Computed values

formula & system & method & remark & result \\
\hline
gaseous MoOI2 & name: diiodooxomolybdenum & binary-encounter-Bethe (BEB) theory on G0W0 levels//ωB97X-D3(BJ) & not checked against measurements & total ionisation cross section σ_ion for 10 eV electrons 0.122 Å²; total ionisation cross section σ_ion for 12 eV electrons 1.63 Å²; total ionisation cross section σ_ion for 15 eV electrons 4.66 Å²; total ionisation cross section σ_ion for 20 eV electrons 8.87 Å²; total ionisation cross section σ_ion for 30 eV electrons 13.8 Å²; total ionisation cross section σ_ion for 50 eV electrons 16.8 Å² \\
gaseous Cu(hfac) & name: (hexafluoroacetylacetonato)copper & binary-encounter-Bethe (BEB) theory on G0W0 levels//ωB97X-D3(BJ) & not checked against measurements & total ionisation cross section σ_ion for 10 eV electrons 0.0468 Å²; total ionisation cross section σ_ion for 12 eV electrons 0.446 Å²; total ionisation cross section σ_ion for 15 eV electrons 1.36 Å²; total ionisation cross section σ_ion for 20 eV electrons 4.35 Å²; total ionisation cross section σ_ion for 30 eV electrons 10.7 Å²; total ionisation cross section σ_ion for 50 eV electrons 17.7 Å² \\
gaseous YO(OH) & name: hydroxooxoyttrium & binary-encounter-Bethe (BEB) theory on G0W0 levels//ωB97X-D3(BJ) & not checked against measurements & total ionisation cross section σ_ion for 10 eV electrons 0.395 Å²; total ionisation cross section σ_ion for 12 eV electrons 1.35 Å²; total ionisation cross section σ_ion for 15 eV electrons 2.80 Å²; total ionisation cross section σ_ion for 20 eV electrons 4.79 Å²; total ionisation cross section σ_ion for 30 eV electrons 7.18 Å²; total ionisation cross section σ_ion for 50 eV electrons 9.35 Å² \\
gaseous TeCl(NiPr2) & name: chloro(diisopropylamido)tellurium & binary-encounter-Bethe (BEB) theory on G0W0 levels//ωB97X-D3(BJ) & not checked against measurements & total ionisation cross section σ_ion for 10 eV electrons 0.799 Å²; total ionisation cross section σ_ion for 12 eV electrons 1.92 Å²; total ionisation cross section σ_ion for 15 eV electrons 5.26 Å²; total ionisation cross section σ_ion for 20 eV electrons 11.9 Å²; total ionisation cross section σ_ion for 30 eV electrons 21.1 Å²; total ionisation cross section σ_ion for 50 eV electrons 27.9 Å² \\
gaseous MgCpBr & name: bromo(cyclopentadienyl)magnesium & binary-encounter-Bethe (BEB) theory on G0W0 levels//ωB97X-D3(BJ) & not checked against measurements & total ionisation cross section σ_ion for 10 eV electrons 0.217 Å²; total ionisation cross section σ_ion for 12 eV electrons 1.58 Å²; total ionisation cross section σ_ion for 15 eV electrons 4.14 Å²; total ionisation cross section σ_ion for 20 eV electrons 8.39 Å²; total ionisation cross section σ_ion for 30 eV electrons 14.1 Å²; total ionisation cross section σ_ion for 50 eV electrons 18.1 Å² \\
gaseous SnCl2(NMe3) & name: dichloro(trimethylamine)tin & binary-encounter-Bethe (BEB) theory on G0W0 levels//ωB97X-D3(BJ) & not checked against measurements & total ionisation cross section σ_ion for 10 eV electrons 0.255 Å²; total ionisation cross section σ_ion for 12 eV electrons 1.38 Å²; total ionisation cross section σ_ion for 15 eV electrons 4.23 Å²; total ionisation cross section σ_ion for 20 eV electrons 9.53 Å²; total ionisation cross section σ_ion for 30 eV electrons 16.7 Å²; total ionisation cross section σ_ion for 50 eV electrons 22.1 Å² \\
gaseous SbH(tBu)2 & name: bis(tert-butyl)hydridoantimony & binary-encounter-Bethe (BEB) theory on G0W0 levels//ωB97X-D3(BJ) & not checked against measurements & total ionisation cross section σ_ion for 10 eV electrons 0.645 Å²; total ionisation cross section σ_ion for 12 eV electrons 1.80 Å²; total ionisation cross section σ_ion for 15 eV electrons 5.01 Å²; total ionisation cross section σ_ion for 20 eV electrons 12.0 Å²; total ionisation cross section σ_ion for 30 eV electrons 21.5 Å²; total ionisation cross section σ_ion for 50 eV electrons 28.5 Å² \\
gaseous PH2(NEtMe) & name: (ethylmethylamino)phosphine & binary-encounter-Bethe (BEB) theory on G0W0 levels//ωB97X-D3(BJ) & not checked against measurements & total ionisation cross section σ_ion for 10 eV electrons 0.232 Å²; total ionisation cross section σ_ion for 12 eV electrons 0.917 Å²; total ionisation cross section σ_ion for 15 eV electrons 2.49 Å²; total ionisation cross section σ_ion for 20 eV electrons 6.07 Å²; total ionisation cross section σ_ion for 30 eV electrons 11.2 Å²; total ionisation cross section σ_ion for 50 eV electrons 15.2 Å² \\
gaseous Pt(CO)3(NH3) & name: amminetricarbonylplatinum & binary-encounter-Bethe (BEB) theory on Hartree-Fock orbitals with an ωB97M-V threshold & not checked against measurements & total ionisation cross section σ_ion for 10 eV electrons 0.377 Å²; total ionisation cross section σ_ion for 12 eV electrons 1.15 Å²; total ionisation cross section σ_ion for 15 eV electrons 2.53 Å² \\
gaseous SiF2(NH3) & name: amminedifluorosilicon & binary-encounter-Bethe (BEB) theory on G0W0 levels//ωB97X-D3(BJ) & not checked against measurements & total ionisation cross section σ_ion for 10 eV electrons 0.226 Å²; total ionisation cross section σ_ion for 12 eV electrons 0.604 Å²; total ionisation cross section σ_ion for 15 eV electrons 1.16 Å²; total ionisation cross section σ_ion for 20 eV electrons 2.64 Å²; total ionisation cross section σ_ion for 30 eV electrons 5.23 Å²; total ionisation cross section σ_ion for 50 eV electrons 7.65 Å² \\
gaseous LaCl3(PMe3) & name: trichloro(trimethylphosphine)lanthanum & binary-encounter-Bethe (BEB) theory on Hartree-Fock orbitals with an ωB97M-V threshold & not checked against measurements & total ionisation cross section σ_ion for 10 eV electrons 0.0588 Å²; total ionisation cross section σ_ion for 12 eV electrons 0.614 Å²; total ionisation cross section σ_ion for 15 eV electrons 4.00 Å²; total ionisation cross section σ_ion for 20 eV electrons 10.1 Å²; total ionisation cross section σ_ion for 30 eV electrons 18.3 Å²; total ionisation cross section σ_ion for 50 eV electrons 25.0 Å² \\
gaseous Zn(SiH3)2 & name: bis(silyl)zinc & binary-encounter-Bethe (BEB) theory on G0W0 levels//ωB97X-D3(BJ) & not checked against measurements & total ionisation cross section σ_ion for 10 eV electrons 0.266 Å²; total ionisation cross section σ_ion for 12 eV electrons 0.830 Å²; total ionisation cross section σ_ion for 15 eV electrons 3.00 Å²; total ionisation cross section σ_ion for 20 eV electrons 6.29 Å²; total ionisation cross section σ_ion for 30 eV electrons 10.3 Å²; total ionisation cross section σ_ion for 50 eV electrons 12.7 Å² \\
gaseous WH2F3 & name: trifluorodihydridotungsten & binary-encounter-Bethe (BEB) theory on G0W0 levels//ωB97X-D3(BJ) & not checked against measurements & total ionisation cross section σ_ion for 10 eV electrons 0.0648 Å²; total ionisation cross section σ_ion for 12 eV electrons 0.176 Å²; total ionisation cross section σ_ion for 15 eV electrons 0.591 Å²; total ionisation cross section σ_ion for 20 eV electrons 2.22 Å²; total ionisation cross section σ_ion for 30 eV electrons 5.01 Å²; total ionisation cross section σ_ion for 50 eV electrons 7.64 Å² \\
gaseous SbMe2(tBu) & name: (tert-butyl)dimethylantimony & binary-encounter-Bethe (BEB) theory on Hartree-Fock orbitals with an ωB97M-V threshold & not checked against measurements & total ionisation cross section σ_ion for 10 eV electrons 0.641 Å²; total ionisation cross section σ_ion for 12 eV electrons 1.61 Å²; total ionisation cross section σ_ion for 15 eV electrons 3.50 Å²; total ionisation cross section σ_ion for 20 eV electrons 8.33 Å²; total ionisation cross section σ_ion for 30 eV electrons 15.2 Å²; total ionisation cross section σ_ion for 50 eV electrons 20.5 Å² \\